Computed values

Calculations on Mg2NiCu (space group P4/mmm) with HSE06 yield a density of states within about 0.2 eV of the Fermi level of 0.354 states/eV per atom and a mean Fermi velocity of 8.108 10⁵ m/s. Calculations on Al3Ta4 (space group P6/mmm) with LDA yield a density of states within about 0.2 eV of the Fermi level of 0.821 states/eV per atom. With r2SCAN, we obtain for Al4GaTi5 (space group P4/mmm) a density of states within about 0.2 eV of the Fermi level of 0.765 states/eV per atom. Calculations on CuCrTe4 (space group P2/m) (-1.5% biaxial strain in the (100) plane) with HSEsol yield a density of states within about 0.2 eV of the Fermi level of 0.219 states/eV per atom, a spin polarisation near the Fermi level of 11.45 %, a largest spin moment on one atom of 3.281 μB, an energy relative to the unstrained cell of 3.512 meV/atom and a mean in-plane stress, positive in tension of -1.481 GPa. Calculations on MoZrGeS6 (space group P3m1) with LDA yield a density of states within about 0.2 eV of the Fermi level of 0.218 states/eV per atom. Calculations on PtSeTe (space group P3m1) with HSE06 yield a density of states within about 0.2 eV of the Fermi level of 0.248 states/eV per atom and a mean Fermi velocity of 4.950 10⁵ m/s. With WC, we obtain for Al2Ru4NbTi (space group P4/mmm) a density of states within about 0.2 eV of the Fermi level of 0.631 states/eV per atom. Calculations on Ga4AlN2As3 (space group R3m) (+1% biaxial strain in the (0001) plane, other dimensions held) with rMS-RPBEl yield a density of states within about 0.2 eV of the Fermi level of 0.100 states/eV per atom. With r2SCAN+SOC, we obtain for gamma′-Ni3Ti a density of states within about 0.2 eV of the Fermi level of 0.399 states/eV per atom. With HSE06, we obtain for Cu2MoTiGe4 (space group P4mm) a density of states within about 0.2 eV of the Fermi level of 0.190 states/eV per atom. Calculations on TiHfSe2Te2 (space group P3m1) with r2SCAN+D3(BJ) yield a density of states within about 0.2 eV of the Fermi level of 0.277 states/eV per atom. Calculations on PdZrGeSi (space group Pmn21) (on the lattice of ZrNiGeSi) with AM05 yield a density of states within about 0.2 eV of the Fermi level of 0.256 states/eV per atom. With vdW-DF3-opt1, we obtain for AgV3 (space group Cmmm) a density of states within about 0.2 eV of the Fermi level of 1.106 states/eV per atom and a mean Fermi velocity of 2.768 10⁵ m/s. With optB88-vdW, we obtain for AlTiC2 (space group P3m1) (on the lattice of WAlC2) a density of states within about 0.2 eV of the Fermi level of 1.129 states/eV per atom, a mean Fermi velocity of 1.725 10⁵ m/s and a largest spin moment on one atom of 0.000 μB. Calculations on Ni4PdCo (space group Cmmm) (+1.5% biaxial strain in the (001) plane) with HSE06 (remark: doubtful: it relaxed to a cell whose proportions differ from the given one's by over 8%) yield a density of states within about 0.2 eV of the Fermi level of 0.426 states/eV per atom, a spin polarisation near the Fermi level of -49.68 %, a largest spin moment on one atom of 2.400 μB and a mean in-plane stress, positive in tension of 0.421 GPa. With PBEsol, we obtain for Sr2Pd3In (space group R-3m) (on the lattice of Ca2Pd3In) a density of states within about 0.2 eV of the Fermi level of 0.417 states/eV per atom. Calculations on Sc5SbBi4 (space group Immm) with PBEsol yield a density of states within about 0.2 eV of the Fermi level of 0.204 states/eV per atom, a shear modulus (Hill average) of 33.96 GPa, a Young's modulus (Hill average) of 87.00 GPa, a Poisson's ratio (Hill average) of 0.281, a longitudinal speed of sound in a polycrystal of 3.830 km/s and a transverse speed of sound in a polycrystal of 2.114 km/s. With HSE06, we obtain for IrFeSrSe6 (space group P312) a density of states within about 0.2 eV of the Fermi level of 0.219 states/eV per atom, a spin polarisation near the Fermi level of -44.58 % and a largest spin moment on one atom of 3.513 μB. With PBEsol, we obtain for Nb3C (space group Cmcm) a density of states within about 0.2 eV of the Fermi level of 0.481 states/eV per atom, a shear modulus (Hill average) of 106.9 GPa, a Young's modulus (Hill average) of 277.7 GPa, a Poisson's ratio (Hill average) of 0.298, a longitudinal speed of sound in a polycrystal of 6.597 km/s and a transverse speed of sound in a polycrystal of 3.535 km/s. Calculations on MnP-type WP (space group Pnma) (+1.5% biaxial strain in the (001) plane) with WC yield a density of states within about 0.2 eV of the Fermi level of 0.431 states/eV per atom. With N12, we obtain for Ag5Ir (space group Cmmm) a density of states within about 0.2 eV of the Fermi level of 0.474 states/eV per atom. With HISS, we obtain for ReTiS2Te2 (space group P3m1) a density of states within about 0.2 eV of the Fermi level of 0.397 states/eV per atom. Calculations on Ni2TaMg (space group P4/mmm) with TPSS yield a density of states within about 0.2 eV of the Fermi level of 0.591 states/eV per atom and a mean Fermi velocity of 3.776 10⁵ m/s. Calculations on YSi2 (space group P6/mmm) (+1.2% shear strain between [0001] and [1-100]) with r2SCAN yield a density of states within about 0.2 eV of the Fermi level of 0.553 states/eV per atom, a mean Fermi velocity of 7.390 10⁵ m/s, an energy relative to the unstrained cell of 0.432 meV/atom and a shear stress of 0.597 GPa.